DFT results

Ti at the Hf position in HfO2 in Pca21 (charge -2, spin 1, about C1 symmetry) was studied in PBEsol on HSE06 geometries (remark: the electron may be partly the host's own), where its total spin-up minus spin-down population of the Hf atoms equals 0.24 electrons, its total spin-up minus spin-down population of the O atoms equals 0.32 electrons and its total spin-up minus spin-down population of the Ti atoms equals 1.45 electrons.